DFT results

Crystal & Symmetry & Functional & E_form [eV atom⁻¹] \\
\hline
orthorhombic Li4RuGe & Immm & r²SCAN & -0.14 \\
ThPtSi & I41md & r²SCAN & -1.26 \\